DFT results

MoWS3Se [P3m1] (-4.5% biaxial strain parallel to (0001), zero out-of-plane strain) was studied in PBE+D3(BJ), where its static εr equals 13.5. TiO2 [P6222] (+2% biaxial strain parallel to (10-10), zero out-of-plane strain) was studied in DFT-PBE, where its static εr equals 9.5. In experiments on unstrained TiO2 (phase not stated), the static permittivity is 100 (typical value).